First-principles data

compound; space group; case; functional; volume [Å³/atom]
SrZnSbH; P3m1; -; r²SCAN; 21.4
monoclinic Al1 B1 Mg2 O5; P2/m; -; r²SCAN; 8.9
rhombohedral Co3 Ir2 Mn3 Zr2; R3m; -; r²SCAN; 14.6
monoclinic iridium diphosphide; P2₁/c; -; r2SCAN+rVV10; 15.2
Cs2MgSn; Cmcm; no spin; r²SCAN; 48.1
trigonal H2 Mn2 V1; P-3m1; -; PBEsol; 7.6
LiRe2O6; P42/mnm; -; r²SCAN; 10.1
KNaMn2O4; Pm; -; r2SCAN+U; 12.3
cubic Bi1 Hf1 Rh1; F-43m; -; PBE; 22.1
hexagonal N2 Nb1 Zr1; P6₃/mmc; -; r²SCAN; 11.3
tetragonal Cr1 O6 V1 W1; P4₂nm; -; r2SCAN+U; 10.5
tetragonal Cs2 F12 Pd3; P-4m2; -; r²SCAN; 17.8